First-principles data

Task: estimate the RPBE result for one Cr adatom at the A step of Ag(111), the step with a square microfacet (remark: the same calculation in r2SCAN+rVV10 missed its lab check on metal adatoms).
Answer: ΔE_ads at the bottom of the step, from the free atom (negative for exothermic adsorption) -1.965 eV

Q: What does RPBE give for a single Bi adatom at a close-packed step of Au(100) (remark: the same calculation in r2SCAN+rVV10 missed its lab check on metal adatoms)?
A: The ΔE_ads at the bottom of the step, from the free atom (negative for exothermic adsorption) is -2.733 eV.

Q: What does r2SCAN+rVV10 give for one Ru adatom at the A step of Os(0001), the step with a square microfacet (remark: this method missed its lab check on metal adatoms)?
A: The ΔE_ads at the bottom of the step, from the free atom (negative for exothermic adsorption) is -6.939 eV.

Q: What does r2SCAN+rVV10 give for an isolated Al atom adsorbed at the B-type ledge of Rh(111) (triangular microfacet geometry) (remark: this method missed its lab check on metal adatoms; the slab's magnetism may be an artefact)?
A: The ΔE_ads at the bottom of the step, from the free atom (negative for exothermic adsorption) is -5.645 eV.

Task: estimate the PBEsol result for one Hf adatom at the A step of Al(111), the step with a square microfacet (remark: the same calculation in r2SCAN+rVV10 missed its lab check on metal adatoms; the adatom is metastable, as it's lower once it enters or rearranges the surface).
Answer: ΔE_ads at the bottom of the step, from the free atom (negative for exothermic adsorption) -5.878 eV

Q: What does RPBE give for a single Ru adatom at an A step (with a square microfacet), with Mn in every third site of its edge, of Ru(0001) (remark: the same calculation in r2SCAN+rVV10 missed its lab check on metal adatoms; the added element's arrangement is assumed)?
A: The ΔE_ads at the bottom of the step, from the free atom (negative for exothermic adsorption) is -5.735 eV.

Task: estimate the RPBE result for a single Ni adatom at a B step (with a triangular microfacet) of Ir(111) (remark: the same calculation in r2SCAN+rVV10 missed its lab check on metal adatoms).
Answer: ΔE_ads at the bottom of the step, from the free atom (negative for exothermic adsorption) -4.102 eV

Task: estimate the r2SCAN+rVV10 result for a single Co adatom at a close-packed step of V(110) (remark: this method missed its lab check on metal adatoms; the adatom is metastable, as it's lower once it enters or rearranges the surface; functionals disagree on its spin).
Answer: ΔE_ads at the bottom of the step, from the free atom (negative for exothermic adsorption) -4.739 eV

Q: What does PBEsol give for one Ni adatom at the A step of Ti(0001), the step with a square microfacet (remark: the same calculation in r2SCAN+rVV10 missed its lab check on metal adatoms)?
A: The ΔE_ads at the bottom of the step, from the free atom (negative for exothermic adsorption) is -6.111 eV.

Q: What does r2SCAN+rVV10 give for one Mg adatom at the A step of Zn(0001), the step with a square microfacet (remark: this method missed its lab check on metal adatoms)?
A: The ΔE_ads at the bottom of the step, from the free atom (negative for exothermic adsorption) is -1.820 eV.

Q: What does PBEsol give for an isolated Bi atom adsorbed at the B-type ledge of Pt(111) (triangular microfacet geometry) (remark: the same calculation in r2SCAN+rVV10 missed its lab check on metal adatoms)?
A: The ΔE_ads at the bottom of the step, from the free atom (negative for exothermic adsorption) is -5.280 eV.